* •C≡Si3 center with H added close to the SiO2/4H-SiC{0001} interface of model 2, 0.9 Å deep in 4H-SiC, interface 2, C-face (000-1) 4H-SiC/SiO2: HISS (remark: one site in one model; shallow levels aren't counted; a lower structure may be missing) stable charge across the gap of 4H-SiC 0.00 e